Simulation summary

## Al3AsP2 (I-4m2)
hybrid DFT (HSE06) results
E_f: -0.69 eV/atom

## LiBiSe2 (R-3m)
hybrid DFT (HSE06) results
theoretical lowest direct bandgap: 1.57 eV
volumetric mass density: 6.46 g/cm3
signed distance to the hull of all other phases (positive above): -7 meV atom⁻¹

## InMoO3 (R-3), temperature: 300
Boltzmann equation in r2SCAN+U results
mean phonon Γ/ω at 300 K (r2SCAN+U BTE): 1.42 %
proportion of κ_lat due to intermode phonon tunnelling at 300 K (Boltzmann transport, r²SCAN+U): 1.43 %

## tetraphosphorus triselenide (P4Se3) (R3m)
rev-vdW-DF2 results
net magnetization: 0.00 Bohr magnetons per atom

## titanium sesquioxide (Ti2O3) (Ibca)
r2SCAN+U results
shear modulus: 64 GPa
Young's modulus: 174 GPa
measured: Ti2O3 (R-3c): shear modulus = 94.5 GPa

## Ag3Sn2Si3P6 (I-43m)
r2SCAN+rVV10 results
theoretical E_g: 0.33 eV

## LiZr3TaN6 (321) (Ia-3)
DFT (r2SCAN) results
specific surface energy: 1.20 J/m²

## aluminium antimonide (AlSb) (Pa-3), (100) slab
r2SCAN+rVV10 results
specific surface energy: 0.63 J/m²

## Ni2GeO4 (Fd-3m)
r2SCAN+U+rVV10 results
E_f: -1.58 eV/atom

## AcIn3 (Pm-3m)
DFT (PBEsol) results
volume: 28.3 A^3/atom

## Rb4Pt3S5 (Fmmm), temperature: 600
DFT (r2SCAN) results
lattice thermal conductivity along the c axis at 600 K (BTE, r2SCAN): 0.33 W m-1 K-1

## Bi2Hg4TaO3F7 (Pc)
r2SCAN+rVV10 results
net magnetization: 0.00 Bohr magnetons per atom

## NiAs-type IrSn (P63/mmc)
r2SCAN+rVV10 results
E_f: -0.26 eV/atom

## Cs4HgGa12Sb6P4 (R-3)
DFT (r2SCAN) results
volumetric mass density: 5.64 g/cm3
signed distance to the hull of all other phases (positive above): 54 meV atom⁻¹
E_coh: 2.81 eV/atom

## SrMgBiH (P4/nmm), element: H
r2SCAN, harmonic results
r2SCAN rms vibrational amplitude of H per Cartesian direction at 298 K: 0.169 Å

## InPb2Bi (111) (I4/mmm)
DFT (r2SCAN) results
remark: perhaps lowered by a distortion
specific surface energy: 0.29 J/m²